DFT results

| compound | space group | theory | remark | E_form [eV per atom] |
|---|---|---|---|---|
| A15 PtCr3 | - | optB86b-vdW | doubtful: it includes the strain energy of another functional's geometry | -0.01 |
| LiO2 | Pa-3 | BEEF-vdW | - | -0.92 |